When Ga2Te5 (No. 87) (+2.4% biaxial strain in the (001) plane) is calculated with PBEsol, the E_strain is 3.831 meV/atom and the average of the two in-plane principal stresses (tension taken as positive) is 0.909 GPa. When Zn2MgO3 (No. 139) (+2.25% biaxial strain in the (001) plane) is calculated with PBEsol, the E_strain is 6.274 meV/atom and the average of the two in-plane principal stresses (tension taken as positive) is 5.005 GPa. We ran r2SCAN on NbLaBa2O6 (No. 87) (+1.6% uniaxial strain along [100], other dimensions held) and found that its E_strain is 2.318 meV/atom and its uniaxial stress (+ tensile, − compressive) is 2.833 GPa. When InGaAlN3 (Cm) (-0.8% biaxial strain in the (010) plane) is calculated with SevenNet-0 (machine-learned potential), the E_strain is 1.780 meV/atom and the average of the two in-plane principal stresses (tension taken as positive) is -2.854 GPa. When Zn3Al (C2/m) (-1% biaxial strain in the (010) plane) is calculated with PBEsol (remark: doubtful: the k-mesh, or the interpolation on it, may be too coarse), the E_strain is 1.443 meV/atom and the average of the two in-plane principal stresses (tension taken as positive) is -1.333 GPa. When scheelite-type ScVO4 (I41/a) (-0.75% biaxial strain in the (001) plane) is calculated with PET-OMat-S (machine-learned potential), the E_strain is 1.193 meV/atom and the average of the two in-plane principal stresses (tension taken as positive) is -2.368 GPa. When WGe (No. 198) (-3% uniaxial strain along [111]) is calculated with SevenNet-l3i5 (machine-learned potential), the E_strain is 6.686 meV/atom and the uniaxial stress (+ tensile, − compressive) is -4.525 GPa. When HgZn4STe4 (R3m) (+1% uniaxial strain along [1-100], other dimensions held) is calculated with PET-MAD-S 1.6 (machine-learned potential), the E_strain is 0.695 meV/atom and the uniaxial stress (+ tensile, − compressive) is 0.774 GPa. We ran PBEsol on Cd3HgTl4Cl4 (I-42m) (+2.4% biaxial strain in the (001) plane) and found that its E_strain is 4.471 meV/atom and its average of the two in-plane principal stresses (tension taken as positive) is 1.041 GPa. We ran Tersoff (force field) on ZnO (-1.5% biaxial strain in the (10-10) plane) and found that its E_strain is 2.906 meV/atom and its average of the two in-plane principal stresses (tension taken as positive) is -2.422 GPa. We ran r2SCAN on chalcopyrite SnZnAs2 (-0.8% uniaxial strain along [001]) and found that its E_strain is 0.306 meV/atom and its uniaxial stress (+ tensile, − compressive) is -0.496 GPa. We ran r2SCAN+D3(BJ) on Zn3MgS2Se2 (No. 160) (-1% uniaxial strain along [0001]) and found that its E_strain is 0.722 meV/atom and its uniaxial stress (+ tensile, − compressive) is -1.068 GPa. We ran MS1 on ordered GaAs0.5Sb0.5 (No. 156) (-1.2% uniaxial strain along [11-20]) and found that its E_strain is 0.555 meV/atom and its uniaxial stress (+ tensile, − compressive) is -1.218 GPa. We ran r2SCAN+rVV10 on ordered WSe1.25Te0.75 (No. 156) (+3% uniaxial strain along [1-100]) and found that its E_strain is 10.05 meV/atom and its uniaxial stress (+ tensile, − compressive) is 4.684 GPa. When ordered Sn0.125Si0.875 (No. 8) (+1.6% biaxial strain in the (001) plane) is calculated with PET-OMat-S (machine-learned potential), the E_strain is 5.282 meV/atom and the average of the two in-plane principal stresses (tension taken as positive) is 2.386 GPa. We ran PBEsol on CdHgZn2S4 (R3m) (-1.5% uniaxial strain along [11-20]) and found that its E_strain is 0.971 meV/atom and its uniaxial stress (+ tensile, − compressive) is -0.943 GPa.